KLaFeC₆N₆ (P-31c, #163) | HSE06 | calculated Eg 5.15 eV
Zn2SnSb3 (Cc) | r2SCAN+rVV10 | ΔHf -0.03 eV per atom
FeMnCsCl₆ (P312, #149) | r2SCAN+U+rVV10 | effective density of states at the valence band edge at 300 K 7.9e+20 cm⁻³ | energy separation to the next valence band of the same spin 0.00 eV | energy spacing ΔE between the α- and β-spin valence-band tops 0.89 eV
BaB₂F₈ (C2/m, #12) | GW (G0W0@r2SCAN) | calculated Eg 13.59 eV
YScO3 (Pnma) | r²SCAN | incompressibility 178 GPa
C₁₁H₁₂F₃NO₂ (P2₁, #4) | r2SCAN+rVV10 | hole effective mass along the b axis 1.2 m_e | a-axis hole effective mass 11 m_e
Mn₃K₂S₄ (P2/c, #13) | HSE06 | calculated lowest direct bandgap 3.45 eV
Sn₄PtY (Cmcm, #63) | r²SCAN | average net Bader charge per Y atom 1.60 e | average net Bader charge per Pt atom -1.26 e | average net Bader charge per Sn atom -0.08 e
UTl₂O₂Cl₄ (C2/m, #12) | r2SCAN+rVV10 | average atomic basin volume of thallium from Bader analysis 29.7 Å³ | average atomic basin volume of uranium from Bader analysis 16.0 Å³ | average atomic basin volume of oxygen from Bader analysis 16.7 Å³ | average atomic basin volume of chlorine from Bader analysis 28.3 Å³
LaCo9Ga4 (I4/mcm) | r²SCAN | La 5d PDOS per atom integrated over occupied states 2.3 | lanthanum 5d band centre (filled states only, Fermi level at zero) -2.76 eV | La 4f PDOS per atom integrated over occupied states 0.2 | lanthanum 4f band centre (filled states only, Fermi level at zero) -1.62 eV | Co 3d PDOS per atom integrated over occupied states 7.8 | cobalt 3d band centre (filled states only, Fermi level at zero) -2.57 eV
HfPu₂Rb₃S₆ (C2/m, #12) | HSE06 | calculated Eg 0.00 eV
AuBaSi (P2₁3, #198) | r²SCAN | Im ε_inter at ħω = 0.5 eV 51 | Im ε_inter at ħω = 0.75 eV 39 | Im ε_inter at ħω = 1 eV 13 | Im ε_inter at ħω = 1.25 eV 13 | Im ε_inter at ħω = 1.5 eV 16 | Im ε_inter at ħω = 2 eV 14
Ba₂TlKI₆ (R3, #146) | r2SCAN+rVV10 | barycentre of the filled part of the Ba 5p band referenced to the valence band edge Ev -12.32 eV | I 5p PDOS per atom integrated over occupied states 5.7 | barycentre of the filled part of the I 5p band referenced to the valence band edge Ev -1.10 eV
TiMn₂Tl₂Se₄ (C2/m, #12) | r²SCAN | effective mass of electrons at an angle of 15° to the crystallographic c axis 1.1 m_e | effective mass of electrons along the crystallographic b axis 2.9 m_e | electron mass in a direction 15° away from the perpendicular to the b–c plane 3.0 m_e
SnSb₃As (Cc, #9) | r2SCAN+rVV10 | average atomic basin volume of tin from Bader analysis 26.8 Å³ | average atomic basin volume of antimony from Bader analysis 33.0 Å³ | average atomic basin volume of arsenic from Bader analysis 28.9 Å³
Ag2MnGeTe4 (Pmn21) | r2SCAN+rVV10 | largest on-site spin moment (sphere-integrated) 4.33 Bohr magnetons | energy change from the most favourable altermagnetic order to the most favourable competing order -6.2 meV per magnetic atom